{"formula": "B2 CoFe", "sg": "Pm-3m, cubic", "case": "-3% biaxial strain in the (111) plane", "measured": "unstrained CoFe (CsCl type (B2), Pm-3m): saturation moment per atom = 2.35 μB (atomically ordered)", "xc": "LAK", "net moment [μB per atom]": 2.4}
{"formula": "beta-Ca3N2", "xc": "r²SCAN", "volume [Å³ per atom]": 18}
{"formula": "Ca2Pd3Ge", "sg": "R-3m", "xc": "SCAN+rVV10", "energy of formation [eV per atom]": -0.9}
{"formula": "LuCoIn5", "sg": "P4/mmm, tetragonal", "xc": "MACE-MPA-0 (machine-learned potential)", "shear modulus (Hill average) [GPa]": 32.20, "Young's modulus (Hill average) [GPa]": 83.80, "elastic constant C11 [GPa]": 112.2, "elastic constant C12 [GPa]": 48.07, "elastic constant C13 [GPa]": 51.16, "elastic constant C33 [GPa]": 106.7}